With HSE, we obtain for a nearest-neighbor P<sub>Si</sub>–V<sub>Si</sub> pair in quartz (silica) [P3<sub>2</sub>21, trigonal] (net spin 1 μB at charge 0 and 0 μB at charge -1, in a metastable form at charge -1) (remark: other motions may carry the capture; one vibration describes it poorly; such barriers missed their lab check, and real ones can be far lower) an electron capture barrier from Marcus theory (initial charge state 0) of 0.18 eV.
With HSE06-D3(BJ)//r2SCAN+rVV10, we obtain for the reaction SiHCl3(g) → SiCl3* + H* (dissociative adsorption) at the two atoms of one dimer (bare Si and bare Si) on 3C-SiC(001) (2×1), H-covered apart from the site (1.52 nm² cell) (remark: r2SCAN+rVV10 missed its lab check on barriers) an activation energy from the adsorbed state of 0.43 eV, a relative energy of the transition state (zero = separated reactants) of -0.33 eV, a reverse activation barrier E<sub>a</sub>(rev) of 2.95 eV and an overall activation energy, largest rise from any state to a later one of 0.43 eV.
Calculations on a Ga atom (bonded to 4 O at 1.82 to 1.92 Å) (the 2nd highest in coupling of 3 such) in amorphous Ga-Zn oxide (Ga:Zn = 5:1) (defect-free, quenched sample 6) with r²SCAN (remark: such values missed their lab check; a learned potential made the glass) yield a nuclear quadrupole coupling constant C_Q of ⁷¹Ga of -14.0 MHz and a quadrupolar asymmetry parameter η<sub>Q</sub> of 0.69.
Calculations on ZrBr adsorbed on Al-terminated D023-ZrAl3(110) with rev-vdW-DF2 (remark: this method missed its lab check) yield a ΔE<sub>f</sub> (vs. Zr(s), HBr(g), H<sub>2</sub>(g)) of -2.11 eV.
Calculations on the Ni<sub>As</sub> defect in monoclinic arsenic telluride (on the 4i site with 6 Te neighbours at a mean 2.88 Å) with r2SCAN+rVV10 (remark: this charge state isn't settled) yield a Q<sub>Bader</sub>(Ni), q = -1 of 0.39 e.
With r²SCAN, we obtain for substitutional Zn on an Hf site near the amorphous HfO<sub>2</sub>/amorphous InGaZnO<sub>4</sub> interface (2.6 Å into the amorphous HfO2 from interface 2, at a site bonded to 6 O, Fermi level at the VBM of amorphous InGaZnO4, against hcp Zn and hcp Hf) (remark: one site in one model; not checked against measurements) a defect formation energy E<sub>f</sub> for q = -1 of 10.16 eV and a defect formation energy E<sub>f</sub> for q = -2 of 10.87 eV.
With HSE, we obtain for the Zn<sub>Al</sub> defect in aluminum nitride (charge +1, spin 1, about Cs symmetry, nucleus: N with 3 Al at 1.86 to 1.91 Å and 1 Zn at 1.92 Å, 3.27 Å from the atom with the most spin, mean of 2 alike) a p-orbital spin population in the atom's PAW sphere of 0.126 electrons.
With r2SCAN on HSE06 geometries, we obtain for Si on Hf's site next to interstitial O in HfO2 [Pca21] (charge -1, spin 1/2, about C1 symmetry, nucleus: O with 3 Hf at 2.03 to 2.14 Å, 4.55 Å from the atom with the most spin) (remark: this charge is never the stable one; the electron may be partly the host's own; in a test radical the isotropic part was over 25% off the all-electron value) a ¹⁷O A<sub>iso</sub> of -5.79 MHz and an anisotropic ¹⁷O hyperfine coupling constant b (A∥ = a + 2b) of -3.70 MHz.
Calculations on a Zn atom (bonded to 2 C, and to 2 O of the surface) of intact adsorbed ZnEt2 on clean monoclinic ZrO<sub>2</sub>(-111) surface (coverage 0.75 per nm²) with r2SCAN on r2SCAN+rVV10 geometries yield a ground-state Bader charge of Zn of 0.94 e, a Bader charge on Zn in the core-hole state, including the charge of the hole of 1.49 e and a ΔN<sub>Bader</sub> of the adsorbate (core-hole state minus ground state, overestimates charge transfer) of 0.21.
With HSE, we obtain for a nearest-neighbor In<sub>Ga</sub>–Li<sub>Ga</sub> pair in monoclinic gallium oxide (charge -1, spin 1/2, on the Ga site with 4 O at a mean 1.84 Å and the Ga site with 6 O at a mean 2.00 Å, about C1 symmetry, nucleus: O with 2 Ga at 1.78 to 1.84 Å and 1 Li at 1.83 Å, 2.77 Å from the atom with the most spin) a ¹⁷O A<sub>iso</sub> of -8.39 MHz, an anisotropic ¹⁷O hyperfine coupling constant b (A∥ = a + 2b) of -8.13 MHz, a ¹⁷O quadrupolar coupling constant C<sub>Q</sub> of -5.59 MHz, an electric field gradient asymmetry parameter of 0.66, a spin density integrated over the atom's Voronoi cell of 0.046 electrons and a s-orbital spin population in the atom's PAW sphere of 0.001 electrons.
Calculations on Mn on Ga's site in zinc-blende GaP [F-43m] (charge 0, spin 2, about C3v symmetry, nucleus: Mn with 4 P at 2.40 to 2.42 Å, part of the defect and with the most spin) with PBEsol on HSE06 geometries yield a spin density integrated over the atom's Voronoi cell of 3.952 electrons.
With LAK on r2SCAN geometries, we obtain for an In atom (bonded to 5 O; 3.30 Å from the defect) at interstitial H (charge -1; as H on metal; nearest metals Zn at 1.7 Å, In at 1.8 Å, In at 2.6 Å, In at 3.3 Å and Ga at 3.7 Å) in amorphous In-Ga-Zn oxide (In:Ga:Zn = 3:2:1) (remark: such values missed their lab check, which had only other elements; a learned potential made the glass; usually not the lowest form at this charge) an indium-115 quadrupolar coupling C_Q of -191 MHz.
With binary-encounter-Bethe (BEB) theory on G0W0 levels//ωB97X-D3(BJ), we obtain for gaseous SbO2Br (name: bromodioxoantimony) (remark: not checked against measurements) a total ionisation cross section σ<sub>ion</sub> for 100 eV electrons of 10.6 Å², a total ionisation cross section σ<sub>ion</sub> for 200 eV electrons of 8.47 Å², a total ionisation cross section σ<sub>ion</sub> for 500 eV electrons of 5.01 Å² and a total ionisation cross section σ<sub>ion</sub> for 1000 eV electrons of 3.04 Å².
With r2SCAN+rVV10 with PBEsol's Born charges and ε∞, we obtain for Ruddlesden-Popper Sr<sub>4</sub>Ti<sub>3</sub>O<sub>10</sub> in which potassium occupies 2 of the Sr sites and tantalum occupies 2 of the Ti sites in each 2-formula-unit cell (lowest arrangement found, stress-free, space group C2, the ideal Ruddlesden-Popper cell's axes a ≤ b, single domain at 0 K and fixed strain) (remark: this method missed its lab check; the Ruddlesden-Popper cell can't hold tilts that may lower it; the cell is polar, so this may be a frozen ferroelectric's response) a secant permittivity along a between ±1 MV/cm of 93.9, an induced polarization P<sub>ind</sub> (1 MV/cm, E ∥ a) of 8.23 μC cm⁻² and a capacitive energy density at an a-axis electric field of 1 MV/cm of 3.75 J/cm³.
With PBEsol + Kubo-Greenwood, we obtain for Mg randomly substituted for Ti in titanium disilicide [Fddd, orthorhombic] (2.9 per 100 lattice sites, or 9% of the Ti sites, atoms at rest, averaged over directions) a residual resistivity ρ<sub>0</sub> of 74.4 μΩ-cm and a specific residual resistivity of the defects ρ<sub>0</sub>/c of 26 μΩ cm per % of sites.
With r2SCAN-D4//ωB97X-D3(BJ), we obtain for the gas-phase reaction MoO<sub>2</sub>(CH<sub>3</sub>O)Br + CH<sub>3</sub>OH → MoO<sub>2</sub>(CH<sub>3</sub>O)<sub>2</sub> + HBr (remark: the same calculation in ωB97M-V missed its lab check on activation energies; the saddle lies below the separated products) a H(TS) − H(separated reactants) at 298 K on the singlet (S = 0) surface of 11.9 kJ mol⁻¹.
With r²SCAN, we obtain for an O atom (bonded to 2 In, 1 Ga and 1 Zn; 2.79 Å from the defect) at interstitial H (charge -1; as H on metal; nearest metals In at 1.8 Å, Zn at 2.0 Å, In at 2.6 Å, Ga at 3.0 Å and Ga at 3.2 Å) in amorphous oxide with a metal composition of In:Ga:Zn = 4:1:1 (remark: such values missed their lab check; a learned potential made the glass; usually not the lowest form at this charge) a nuclear quadrupole coupling constant C_Q of ¹⁷O of -1.72 MHz and a quadrupolar asymmetry parameter η<sub>Q</sub> of 0.38.
Calculations on a Ge dangling bond (backed by two Ge and one O) near the interface of Al2O3 on Ge(001) (0.3 Å into the Ge from interface 2, the lower (001) face of Ge against Al2O3, total charge 0, reaction: Ge• + NH3 → Ge-NH2 + H) with r²SCAN (remark: one path at one site in one model; the bonds that change differ from those named; the released atom ends up bonded, not free; only H's modes are counted, with one too many at the saddle; not checked against measurements) yield a zero-point vibrational energy (ZPVE) correction to the forward barrier height, with H of -0.038 eV, a ZPE correction to the forward barrier (D) of -0.027 eV, a zero-point energy correction to the reverse barrier for hydrogen of -0.003 eV, a zero-point contribution to the barrier of the back reaction with deuterium of -0.002 eV, a ΔZPE of reaction for H of -0.035 eV and a reaction-energy shift from zero-point motion for ²H of -0.025 eV.
With G0W0@ωB97X-D3(BJ)//ωB97X-D3(BJ), we obtain for gaseous AlH2Br (name: bromodihydridoaluminium) (remark: not checked against measurements) a BE of occupied level 2 (levels counted from the highest, degeneracies grouped) of 11.3 eV, a BE of occupied level 3 (levels counted from the highest, degeneracies grouped) of 12.2 eV, a BE of occupied level 4 (levels counted from the highest, degeneracies grouped) of 12.3 eV, a BE of occupied level 5 (levels counted from the highest, degeneracies grouped) of 15.1 eV and a BE of occupied level 6 (levels counted from the highest, degeneracies grouped) of 24.0 eV.
With RPBE//rev-vdW-DF2, we obtain for the reaction Ni(iPr-amd)2(g) + 1/2 [AlCl3]2(g) + 1/2 H2(g) → NiAl(s) + 2 CH3CH(CH3)NC(CH3)NC(CH3)CH3(g) + 3 HCl(g) (iPr-amd: N,N'-diisopropylacetamidinate) (remark: this method missed its lab check, putting depositions too far uphill) an electronic energy change of the reaction, ΔE of 2.16 eV, a reaction free energy at 200 °C with each gas at 1 bar of -0.59 eV, a reaction free energy at 300 °C with each gas at 1 bar of -1.09 eV and a reaction free energy at 400 °C with each gas at 1 bar of -1.58 eV.
With G0W0@ωB97X-D3(BJ)//ωB97X-D3(BJ), we obtain for gaseous CoCl3 (name: cobalt trichloride) (remark: not checked against measurements) a BE of occupied level 13 (levels counted from the highest, degeneracies grouped) of 16.0 eV, a BE of occupied level 14 (levels counted from the highest, degeneracies grouped) of 16.5 eV, a BE of occupied level 15 (levels counted from the highest, degeneracies grouped) of 16.9 eV, a BE of occupied level 16 (levels counted from the highest, degeneracies grouped) of 25.1 eV, a BE of occupied level 17 (levels counted from the highest, degeneracies grouped) of 25.5 eV and a BE of occupied level 18 (levels counted from the highest, degeneracies grouped) of 25.8 eV.
Calculations on the reaction Ga-O + CH3OH → Ga-OCH3 + H-O of one molecule with one Ga-O bond in amorphous InGaZnO<sub>4</sub> network (at one 2.01 Å bond picked as typical, with the attacked Ga bonded to 5 O, and the leaving O to 2 Ga and 2 Zn at angles of 89°, 106° and 126° to the bond) with PBE0-D3(BJ) on r2SCAN+rVV10 geometries (remark: a learned potential made the glass) yield a theoretical E<sub>g</sub> (Γ point, unreacted cell without the molecule) of 3.42 eV.
Calculations on an O vacancy near the interface of Al2O3 on As-terminated GaAs(001) (4.7 Å into the amorphous Al2O3 from interface 1, the upper As-terminated (001) face of GaAs against Al2O3, at a site bonded to 2 Al) with r²SCAN (remark: one site in one model; shallow levels aren't counted) yield a q (E<sub>VBM</sub> ≤ E<sub>F</sub> ≤ E<sub>CBM</sub>, GaAs) of 0.00 e.
With DFT-LDA, we obtain for ZrO<sub>2</sub>, tetragonal, S.G. P42/nmc, cation sites 9.38% Ga and 9.38% V (stress-free, one quasi-random Zr26Ga3V3O64 cell) (remark: not checked against measurements; the tetragonal cell is distorted, and is tetragonal only on average) an ε<sub>∞</sub> (mean) of 5.71.